Calculated properties

| compound | symmetry | case | method | result |
|---|---|---|---|---|
| AlBNP | Cm | - | DFT-PBEsol | lattice constant a 12.33 Å; lattice constant b 3.075 Å; lattice constant c 5.071 Å; density 2.905 g/cm³; mean distance to the nearest neighbour 1.788 Å; β of the conventional cell 100.2 ° |
| AlGa$_{4}$In$_{2}$P$_{7}$ | Imm2 | neutral Ga vacancy (site 1 of 4), 28-atom simulation cell | DFT-PBEsol | mean outward shift of the defect site's first shell of neighbours -0.135 Å; largest shift of a host atom 0.165 Å |